Computed values

Crystal & Space group & Functional & Remark & Volume [Å³/atom] \\
\hline
Mn2CoFe3 & P-3m1 & DFT (PBEsol) & - & 10.8 \\
Hg$_2$GePbP$_4$ & No. 82 & DFT (PBEsol) & - & 24.4 \\
Pb$_2$SSe & No. 141 & PET-OMat-S (machine-learned potential) & - & 28.6 \\
Fe$_2$CoSn$_3$ & No. 65 & r2SCAN meta-GGA & doubtful & 18.2 \\